Simulation summary

HSE06 run on scheelite-type zirconium germanate, (101)-oriented surface, film thickness 13.3 Å finished: calculated E_g (direct) = 5.326 eV
EAM (force field) run on Pd4Au4Ag in I4/mmm finished: lowest Γ-point phonon frequency excluding acoustic modes (imaginary reported as negative) = 73.05 1/cm
HISS run on CaLa2Ni2 in Cmmm, (100) surface, 6.2 Å film finished: calculated bandgap = 0.00 eV
HSE06 run on Mg2HgZnSe4 in I-42m, (100) surface, 14.8 Å film finished: calculated bandgap = 2.17 eV
WC run on Pb4SnSe2Te3 in I4mm, (100)-oriented surface, film thickness 8.9 Å (remark: doubtful: it includes the strain energy of another functional's geometry) finished: specific surface energy = 0.37 J m⁻²
HSE06+D3(BJ) run on Hf2TaSe4Te2 in P3m1, neutral selenium monovacancy (V_Se) (site 2 of 4), cell size N_atoms = 36 finished: electronic density of states near the Fermi level (within about 0.4 eV) = 0.326 states/eV per atom
r2SCAN run on MgZn2Te3 in Cmc2_1, neutral zinc-on-magnesium antisite defect (Zn_Mg), 24-atom simulation cell, with respect to the elemental phases finished: formation energy = 1.00 eV
optB88-vdW run on Nb5Se4 in I4/m, Ta substituting for Nb (12-fold site), 1 in 15 (remark: doubtful: the average over energy may be far from the value at the Fermi level itself, and can even change the other way) finished: electronic density of states near the Fermi level (within about 0.4 eV) = 0.573 states/eV per atom
PBEsol run on In3B2PAs4 in Imm2, (100)-oriented surface, film thickness 3.8 Å finished: specific surface energy = 0.44 J m⁻²
rev-vdW-DF2 run on 6H-PbI2 in P3m1, sheet, 1 layer finished: heat of formation = -0.87 eV atom⁻¹
HSE06 run on ordered Hg0.2Zn0.8Se0.2Te0.8 in Cm, (010)-oriented surface, film thickness 4.3 Å finished: average nearest-neighbor distance = 2.531 Å, slab thickness between the outermost nuclei = 3.124 Å, shortest interatomic distance = 2.386 Å
r2SCAN run on baddeleyite-type TiO2 in P21/c, As substituting for Ti, 12.5% As (remark: doubtful) finished: total spin magnetic moment of the cell = 0.929 μB
PBEsol run on Mn5Co in Cmmm, (100)-oriented surface, film thickness 3.5 Å finished: magnetic moment per atom = 3.14 Bohr magnetons per atom
HSE06 run on Ca3Zn4 in Immm finished: electronic density of states near the Fermi level (within about 0.4 eV) = 0.564 states/eV per atom
HISS+SOC run on K2PdF3Br in Amm2, (010)-oriented surface, film thickness 14.8 Å finished: calculated bandgap = 3.20 eV
HSE06 run on Y5Co2Pt in Fmmm, neutral Pt vacancy, 32-atom cell finished: electronic density of states near the Fermi level (within about 0.4 eV) = 0.692 states/eV per atom